Computed values

Compound	Space group	Theory	Density [g/cm³]	Mean distance to the nearest neighbour [Å]	Lattice constant a [Å]	Lattice constant b [Å]	Lattice constant c [Å]	Β of the conventional cell [°]
AlIn$_2$Ga$_3$As$_6$	Cm	PBEsol	5.182	2.475	7.103	12.30	7.115	109.4